We ran r²SCAN on HSE06 geometries on C on O's site next to In on Hf's site in monoclinic HfO2 (space group P21/c) (charge 0, spin 1/2, on the O site with 3 Hf at a mean 2.08 Å, about C1 symmetry, nucleus: O with 2 Hf at 1.98 to 2.05 Å and 1 In at 2.16 Å, 2.78 Å from the atom with the most spin) and found that its ¹⁷O C_Q is -0.92 MHz and its Voronoi spin population of the atom is 0.019 electrons.

We ran r²SCAN on HSE06 geometries on an Al atom occupying a Zr lattice site complexed with a W atom occupying a Hf lattice site (Al_Zr–W_Hf) in ordered Hf0.5Zr0.5O2 (space group Pc, No. 7) (polar orthorhombic phase, Hf and Zr in alternate (001) planes, charge 0, spin 1/2, about C1 symmetry, nucleus: O with 1 W at 1.91 Å, 1 Hf at 2.23 Å and 1 Zr at 2.23 Å, 1.91 Å from the atom with the most spin) and found that its ¹⁷O C_Q is 3.02 MHz and its Voronoi spin population of the atom is 0.032 electrons.

When Cr on Zr's site in monoclinic ZrO2 (space group P21/c) (charge +1, spin 1/2, about C1 symmetry, nucleus: O with 1 Cr at 1.62 Å and 2 Zr at 2.43 to 2.58 Å, 1.62 Å from the atom with the most spin) is calculated with r²SCAN on HSE06 geometries, the ¹⁷O C_Q is 0.90 MHz and the Voronoi spin population of the atom is -0.136 electrons.

We ran r²SCAN on HSE06 geometries on a Hf atom occupying an Al lattice site complexed with a Zr atom occupying an Al lattice site (Hf_Al–Zr_Al) in α-Al2O3 (charge -1, spin 1/2, about C1 symmetry, nucleus: O with 2 Al at 1.74 to 1.84 Å, 1 Hf at 2.07 Å and 1 Zr at 2.14 Å, 2.14 Å from the atom with the most spin) and found that its ¹⁷O C_Q is -2.09 MHz and its Voronoi spin population of the atom is 0.049 electrons.

When a B atom occupying a Si lattice site complexed with a F atom occupying an O lattice site (B_Si–F_O) in hafnon (HfSiO4) (charge -1, spin 1/2, about Cs symmetry, nucleus: O with 1 B at 1.46 Å and 2 Hf at 2.09 to 2.21 Å, 1.46 Å from the atom with the most spin, mean of 2 alike) is calculated with r²SCAN on HSE06 geometries (remark: this charge is never the stable one), the ¹⁷O C_Q is -3.77 MHz and the Voronoi spin population of the atom is 0.039 electrons.